DFT results

crystal	case	functional	remark	result
amorphous SiO2 with 4.1 OH groups/nm²	C atom (in a molecule with no bond to the surface; bonded to H, 2 C and Ru; one of 5 alike) of intact adsorbed RuCpEt(CO)2, θ = 0.69 nm⁻²	r2SCAN ΔSCF on r2SCAN+rVV10 geometries	its lab check passed, but had no case like this; one small patch, and a learned potential made the glass; the surface is metastable, as it has a lower form	E_B(C 1s) (adsorbate-free surface E_vac = 0, calibrated to one experimental line) 290.21 eV
amorphous HfO2 with 6.7 OH per nm²	C atom (bonded to 3 H and C) of intact adsorbed BuNH2, coverage 0.84 per nm²	r2SCAN ΔSCF on r2SCAN+rVV10 geometries	its lab check passed, but had no case like this; one small patch, and a learned potential made the glass	E_B(C 1s) (adsorbate-free surface E_vac = 0, calibrated to one experimental line) 289.84 eV
hydroxylated α-Al2O3(0001), with 15.3 bridging OH per nm²	C atom (in C2H6AlO3; bonded to 3 H and Al) of the adsorbed product of the step O-AlMe2* + O3 → O-AlMe(OOOMe)* (earlier: AlMe3 monomer binds at O-H and loses Me as CH4), coverage 0.73 per nm²	r2SCAN ΔSCF on r2SCAN+rVV10 geometries	its lab check passed, but had no case like this; the product may have lower forms	E_B(C 1s) (adsorbate-free surface E_vac = 0, calibrated to one experimental line) 287.17 eV
Ru(0001) with 1 ML of H in fcc sites	C atom (bonded to 3 H, and to 3 Ru of the surface) of intact adsorbed CH2, θ = 0.99 nm⁻²	r2SCAN ΔSCF on r2SCAN+rVV10 geometries	a bond of the surface opens	C 1s core-level binding energy (CLBE, Fermi-level reference, aligned to one measured peak) 283.88 eV